PBEsol0 run on Cs2BaSrAsSb (Pmm2) finished: theoretical band gap = 2.1 eV